[PBE0-D3(BJ)//ωB97X-D3(BJ)] gaseous ZrMeCl, name: chloro(methyl)zirconium (remark: not checked against measurements): negative-ion vertical detachment energy = 0.97 eV
[HSE06-D3(BJ)//r²SCAN+rVV10] otherwise adsorbate-free Si(001)-(2×1) capped by one monolayer of Ge, reaction Cl* + H* → HCl(g) (recombinative desorption) at neighbouring atoms of two dimers in one row (Ge-Cl and Ge-H), 2.36 nm² cell (remark: not checked against measurements): overall reaction energy, products separated = 1.71 eV, reaction energy to the adsorbed products, before desorption = 1.27 eV, desorption energy of the gaseous product = 0.44 eV